Simulation summary

- SrSn2Ge2 (P-3m1), (11-20) surface, 9.6 Å film: DFT (LDA) (remark: doubtful: it includes the strain energy of another functional's geometry) surface energy per unit area 0.68 J m-2
- hcp hafnium metal (0001), 15.0 Å film: PET-OMat-S (machine-learned potential) surface energy per unit area 1.84 J m-2